DFT results

With rev-vdW-DF2, we obtain for Sc(CH3C(O)CHC(CH2)O)(acac)2 adsorbed on Sc/Si-terminated ScSi(010) (axes c < a < b) (acac: acetylacetonate) (remark: the program warned about an electronic state) a maximum C–O bond distance in the adsorbate of 1.40 Å.

Calculations on As on Ru's site at the intrinsic stacking fault on (111) in Ru in Fm-3m with PBEsol on rescaled r2SCAN geometries (VASP) (remark: not checked against measurements; the reference site may not be converged) yield a segregation energy at the site closest to the fault plane (negative = bound) of 0.499 eV and a minimum segregation energy among sites near the fault, negative if attractive of -0.033 eV.

Calculations on the P42/nmc tetragonal modification of HfO2 (on a (101) polar-phase template at +1% epitaxial strain, each phase in its own minimum-energy orientation) with r2SCAN+rVV10 yield a volume per cation of 33.17 Å³ and a σ_in-plane, mean (+ tensile, − compressive) of 1.7 GPa.

With DD-RSH-CAM, we obtain for the Mg_i defect in rutile SnO2 (remark: a further charge may be stable; a lower state may be missing; this method missed its lab check) a maximum stable charge state of 2 e and a lowest stable charge state of 0.00 e.

Calculations on MoCl5 adsorbed on a full inhibitor layer of bis(dimethylamino)dimethylsilane (bound by SiMe2(NMe2)2 + H* → SiC4H12N* + C2H7N; 0.7 per nm²) on amorphous SiO2 with a methylated surface, used as a model of SiOCH, having 2.8 Si-CH3 and 1.4 OH per square nanometer (10 Pa gas pressure, 1.45 nm² cell) with transition-state theory on r2SCAN+rVV10 (remark: not checked against measurements; one patch of a glass that a learned potential made; the adsorbed precursor is ionized, so this holds only at about one per cell; the slab may have a lower form; with estimated vibrations) yield a log₁₀ of the equilibrium fractional surface coverage of the undissociated molecule at 400 °C, reactions excluded of -7.0.

Calculations on Mn at the coincidence interface of Cu(111) with C-terminated 3C-SiC(-1-1-1) (most stable site, one solute atom per 0.72 nm², matched at 13:9 surface cells, rotated by 13.9°, SiC strained by -1.4% and -1.4%) with r2SCAN meta-GGA (remark: an idealized interface, with no sites tried inside the SiC) yield a minimum Mn-C distance from the solute of 2.22 Å, a minimum Mn-Cu distance from the solute of 2.50 Å, a minimum Mn-Si distance from the solute of 2.69 Å, a net atomic charge of the Mn solute (Bader) of 0.98 e, a μ_Hirshfeld(Mn solute) of 3.88 μB and a Voronoi cell volume of the Mn solute of 11.5 Å³.

Calculations on the gas-phase dissociative electron attachment e⁻ + allyl → CH2CHCH + H⁻ (parent molecule: allyl radical) with ωB97M-V//ωB97X-D3(BJ) (remark: not checked against measurements) yield a 0 K thermochemical threshold energy of 3.89 eV.

Calculations on transition state 2 for aqueous-phase rupture of the Si–N bond by H₂O with H3PO4 assistance in a Si(NH2)3-N(CH3)2 cluster representing SiCN (3 further explicit waters, etchant at 1 mol/L, associative path; at this point: 2 H transfers) with ωB97M-V/SMD//B3LYP-D4 yield a WBI of the Si–N bond to the leaving group of 0.45, an intrinsic atomic orbital (IAO) charge on the Si center of 1.74 e and a net atomic charge of the leaving N from IAO population analysis of -0.48 e.

With PBE0-D3(BJ), we obtain for the gas-phase reaction Si(NHEt)(OMe)3 → SiH(OMe)3 + HN=CHMe (remark: not checked against measurements) a reaction enthalpy change, ΔH_rxn (298 K) of 171.1 kJ/mol and an entropy of reaction, ΔS_rxn (T = 298 K, P = 1 bar) of 179 J/(mol K).

With r2SCAN+rVV10, we obtain for polar orthorhombic (Pca21) ZrO2 with N on 3.12% of the anion sites and H on 3.12% of the anion sites (stress-free, Zr32O60N2H2 cell) (remark: not checked against measurements) an average ion-clamped dielectric constant ε_∞ of 5.19.

With binary-encounter-Bethe (BEB) theory on Hartree-Fock orbitals with an ωB97M-V threshold, we obtain for gaseous TaCl(OEt) (name: chloro(ethoxo)tantalum) (remark: not checked against measurements; Hartree-Fock's electronic state may differ from DFT's; a ground state's spin is unsure; spin-contaminated) an electron-impact ionization rate constant (Maxwellian EEDF, T_e = 2 eV) of 7.6e-16 m³/s, an electron-impact ionization rate constant (Maxwellian EEDF, T_e = 3 eV) of 4.6e-15 m³/s, an electron-impact ionization rate constant (Maxwellian EEDF, T_e = 5 eV) of 2.4e-14 m³/s and an electron-impact ionization rate constant (Maxwellian EEDF, T_e = 10 eV) of 1.1e-13 m³/s.

With ωB97M-V/SMD//B3LYP-D4, we obtain for the first transition state in the wet etching of SiGe by F⁻(aq), modeled as Si-Ge bond breaking in the SiH(GeH3)(OH)-GeH3 cluster (3 further explicit waters, etchant at 1 mol/L, associative path; at this point: Si-F forms) a WBI of the Si–Ge bond to the leaving group of 0.86, an intrinsic atomic orbital (IAO) charge on the Si center of 0.89 e, a net atomic charge of the leaving Ge from IAO population analysis of 0.10 e and a WBI of the forming Si–F bond of 0.20.

Calculations on the etch reaction AlF3(s) + PMe3(g) → AlF3(PMe3)(g) of AlF3 (bulk) in R-3c with r2SCAN+rVV10 yield an overall reaction energy per atom removed of 1.75 eV.

With TASK, we obtain for an O vacancy near the interface of amorphous HfO2 on amorphous InGa3Zn2O8 (2.6 Å into the amorphous InGa3Zn2O8 from interface 2, at a site bonded to 1 Ga + 1 In + 1 Zn) (remark: one site in one model; a metastable level in HSE06; the same calculation in HSE06 missed its lab check) a +1/0 CTL referenced to the VBM of amorphous InGa3Zn2O8 of 1.38 eV.

With LAK on r2SCAN geometries, we obtain for an O atom (bonded to 2 In and 1 Ga; 2.86 Å from the defect) at interstitial H (charge +1; as a hydroxyl; nearest metals Ga at 2.5 Å, Zn at 2.7 Å, In at 2.8 Å, Ga at 3.4 Å and Ga at 3.4 Å) in amorphous multicomponent oxide with In, Ga and Zn cations in a mole ratio of 1:3:2 (remark: such values missed their lab check; a learned potential made the glass) a NQCC C_Q for ¹⁷O of 5.24 MHz.

Calculations on MoH(EtCp) adsorbed on Mo(110) with rev-vdW-DF2 (remark: this method missed its lab check) yield a ΔE_f (vs. Mo(s), CH4(g), H2(g)) of 4.88 eV.

With r2SCAN molecular dynamics, we obtain for one impact of a neutral 25 eV H atom on W(110) without adsorbates (impact along the surface normal, target point offset 0.1 Å from the highest W, initial lateral distances 0.10 Å to top W and 1.48 Å to subsurface W (2.1 Å deep), substrate temperature 0 K, depths referenced to the highest host atom, positive inward) (remark: one trajectory, not a mean; leaves out the loss to the electrons, which may be larger) a slab KE at t = 5.3 fs of 0.52 eV, a slab KE at t = 6.1 fs of 0.51 eV and a slab KE at t = 46.4 fs of 0.15 eV.

With scalar-relativistic LDA, we obtain for a pair of neutral Kr and Sr atoms in vacuum (lowest electronic state found, classical scattering, repulsive part of the potential, vs. center-of-mass energy) (remark: not checked against measurements) a diffusion cross section at 100 eV of 5.21 Å², a diffusion cross section at 300 eV of 3.03 Å², a diffusion cross section at 1000 eV of 1.54 Å² and a diffusion cross section at 3000 eV of 0.809 Å².

Calculations on the elementary step CH3OH* + * → CH3O* + H* on tetragonal WSi2(112) with Si termination with rev-vdW-DF2 (remark: not checked against measurements) yield a reaction energy E_rxn, non-interacting separate adsorbates of -1.42 eV.

Calculations on the surface reaction NH3(ads) + F(ads) → NH2(ads) + HF(ads) on Ir(111) with harmonic transition-state theory on RPBE//rev-vdW-DF2 (remark: a lower minimum lies just before the saddle) yield a log10 of the forward rate constant in s⁻¹ at 200 °C, per site at unit coverages of 6.1, a log10 of the forward rate constant in s⁻¹ at 300 °C, per site at unit coverages of 7.3 and a log10 of the forward rate constant in s⁻¹ at 400 °C, per site at unit coverages of 8.2.

With RPBE ΔSCF on r2SCAN+rVV10 geometries, we obtain for a C atom (bonded to H, C and S, and to Al of the surface; one of 2 alike) of intact adsorbed thiophene on bare NiAl(110) (coverage 1.08 per nm²) (remark: its lab check passed, but had no case like this) a binding energy of the C 1s photoemission line (zero at the Fermi level, calibrated using one measured line) of 283.92 eV.

With r2SCAN+rVV10, we obtain for wurtzite AlN with 12.5% Be and 12.5% Zr on the cation sublattice (relaxed lattice parameters and positions (zero stress), one Al36Be6Zr6N48 SQS, no configurational averaging) an Al effective coordination number of 4.0, a mean bond length around Al of 1.893 Å, a Zr effective coordination number of 4.1, a mean bond length around Zr of 2.057 Å, a Be effective coordination number of 3.6 and a mean bond length around Be of 1.815 Å.

With scalar-relativistic LDA, we obtain for a pair of neutral Cu and Ru atoms in vacuum (lowest state found, head-on (180° c.m. scattering), c.m. energies) (remark: not checked against measurements) a turning-point distance for a collision energy of 1000 eV of 0.606 Å and a turning-point distance for a collision energy of 3000 eV of 0.4332 Å.

With r2SCAN meta-GGA, we obtain for L12 TaIr3 (remark: not checked against measurements) a λ_ep of 0.208, an electron–phonon transport coupling parameter of 0.201 and an ω_ln (log-averaged phonon frequency) of 18.6 meV.

Calculations on NH2* + O* → NH* + OH* on the Mo/N-terminated β-Mo2N(001) surface with r2SCAN+rVV10//rev-vdW-DF2 (remark: the same calculation in rev-vdW-DF2 missed its lab check) yield an E_act vs. separately adsorbed reactants of 1.01 eV.

With r2SCAN+rVV10, we obtain for the etch step *Al + *Cl → AlCl(g) (the Al is an adatom, and takes Cl from the terrace) on RuAl(110) with 1.0 Cl per nm² on the terrace (1.00 nm² surface cell) (remark: r2SCAN+rVV10's magnetism here may be an artefact) an Al-Cl separation at the saddle point (bond formed in the reaction) of 2.41 Å, a Ru-Cl interatomic distance at the saddle point, shorter of two bonds the reaction breaks of 3.16 Å, a Ru-Cl interatomic distance at the saddle point, longer of two bonds the reaction breaks of 3.18 Å and a lower limit of the imaginary vibrational frequency at the transition state of 97 cm^-1.

With r2SCAN with HSE06 band edges, we obtain for the P_Te defect in alpha-TeO2 in P4_12_12, no. 92 (remark: a charge may not be stable; this method missed its lab check on levels) a ZPL for capture of a valence-band hole (initial charge state -1) of 2.46 eV, a d_FC (hole capture, initial charge state -1) of 0.78 eV, an average vibrational quantum for hole capture by a center of charge -1 of 56 meV, a classical NMP hole-capture barrier (initial charge state -1) of 0.92 eV and a 300 K emission peak width (FWHM) for capture of a VBM hole by the -1 charge state of 0.55 eV.

With HSE06 hybrid DFT, we obtain for the V_Zn-Ga_Zn complex in InGaZnO4 in P2/m, no. 10 (Ga and Zn ordered in rows, charge 0, spin 1/2, about Cs symmetry, nucleus: O with 1 Zn at 2.02 Å and 3 In at 2.15 to 2.19 Å, 2.71 Å from the atom with the most spin) (remark: this charge is never the stable one; the sign means little, as η is near 1) a ¹⁷O quadrupolar coupling constant C_Q of 1.01 MHz and an EFG asymmetry parameter η of 0.92.

Calculations on the reaction [C4H11O3P]* + Ru(tmm)(CO)3 → [C4H11O3P]Ru(tmm)(CO)2* + CO (Ru(tmm)(CO)3 = tricarbonyl(trimethylenemethane)ruthenium) at a full inhibitor layer of butylphosphonic acid (bound by BuPO3H2 + OH* → PC4H10O3* + H2O; 4.5 per nm²) on hydroxylated m-ZrO2(-111), bridging OH coverage 4.5 nm⁻² (1.33 nm² supercell) with r2SCAN+rVV10 (remark: an unconfirmed saddle; the reference layer relaxed to a lower form) yield a Bader partial charge on the reacting O atom in the transition-state structure of -1.44 e, a Bader partial charge on the reacting Ru atom in the transition-state structure of 0.83 e and a Bader partial charge on the reacting C atom in the transition-state structure of 1.19 e.

Calculations on the reaction H* + H* → H2(g) (recombinative desorption) at neighbouring atoms of two dimers in one row (Ge-H and Ge-H) on hydrogen-covered germanium (001)-2×1 surface with its in-plane lattice parameter changed by +1.5% (2.64 nm² surface cell) with HSE06-D3(BJ)//r2SCAN+rVV10 (remark: r2SCAN+rVV10 missed its lab check on barriers) yield a forward activation energy of 1.76 eV and a reverse activation energy from the adsorbed products of 0.15 eV.

Calculations on CuI adsorbed on Al-terminated θ-CuAl2(001) precovered with 10.9 Al per nm² (surface cell area 1.46 nm²) with RPBE//rev-vdW-DF2 (remark: the same calculation in rev-vdW-DF2 missed its lab check on clean surfaces; an adsorbed state may be short-lived; it may split as it lands) yield an adsorption energy E_ads (negative = bound) of -2.98 eV and a change in adsorbate binding energy from the clean surface (positive = weakened, negative = strengthened) of -0.43 eV.

Calculations on a single helium atom on a suspended graphene membrane with one carbon atom missing with HSE06-D3(BJ) on r2SCAN+rVV10 geometries (remark: r2SCAN+rVV10 missed its lab check on the few such cases measured; assumes that the spin changes freely; partly strain, at r2SCAN+rVV10's lattice constant) yield a permeation barrier height E(TS) − E(physisorbed) of 3.45 eV.